Computed values

| Compound | Symmetry | System | experiment | Theory | Remark | Result |
|---|---|---|---|---|---|---|
| laitakarite (Bi4Se3) | R-3m | In substituting for Bi (In_Bi) (6-fold site), 1 in every 16 substituted | - | PET-OMAD-S+D3(BJ) (machine-learned potential) | - | ΔE_sub -0.33 eV |
| Mg2Pd2Ga3 | - | (001) surface slab, ~12 Å thick, indexed on the ordered crystal's axes | - | HSE12s | - | work function 4.03 eV |
| NbGe | P2_13 | (001) face, slab thickness = 7.6 Å | - | OFR2 | doubtful: it includes the strain energy of another functional's geometry | E_surf 1.81 J/m² |
| WMo2S3Se3 | P3m1 | neutral S on the Mo site (S_Mo) (next to 3 S and 3 Se), calculated in a cell of 36 atoms | - | LDA | doubtful | total spin moment m_s of the cell 0.500 μ_B; largest atomic spin magnetic moment 0.072 μ_B |
| AgCl (silver chloride) | P4_2/mnm | (100) face, slab thickness = 14.1 Å | bulk AgCl (Fm-3m): smallest direct gap 5.15 eV (single crystal, direct transition at zone centre) | HSE12 | - | theoretical lowest direct band-gap energy E_dir 2.886 eV |
| Au4In5Sn3 | Fmm2 | neutral Au-site vacancy (V_Au), 24 atoms per supercell, pure elements as reference | - | HSE06 | doubtful: it includes the strain energy of another functional's geometry | E_f 1.09 eV |
| Zr8NO2 | P-3m1 | (10-10) surface, 5.8 Å film | - | HSE06 | - | DOS within ~0.2 eV of E_F 0.790 states/eV per atom |
| Nb5V | C2/m | (100) face, slab thickness = 9.7 Å | - | r2SCAN+SOC | doubtful: it includes the strain energy of another functional's geometry | E_surf 2.28 J/m² |